Calculated properties

* Sc-Pd-In compound ScPd2In2 [P-3m1]: r²SCAN elastic modulus c11 159 GPa, elastic modulus c12 77.7 GPa, elastic modulus c13 68.8 GPa, elastic modulus c33 224 GPa, elastic modulus c44 38.4 GPa, elastic modulus c14 1.2 GPa